Simulation summary

1. initially clean Mo(110) with 1.2 F atoms added per nm², recoil ejection of MoF from the surface, outward-normal kick to the whole MoF group incl. shared ligands, 10 Mo-Mo and 2 F-Mo bonds to the surface, Mo 1.48 Å below the highest atom, 0.84 nm² cell, 0 K, single trajectory at 9.008 eV recoil: r2SCAN molecular dynamics atomic-sphere magnetic moment of the MoF group at t = 144.28 fs 3.93 μ_B, atomic-sphere magnetic moment of the MoF group at t = 185.59 fs 3.94 μ_B, atomic-sphere magnetic moment of the MoF group at t = 240.6 fs 3.95 μ_B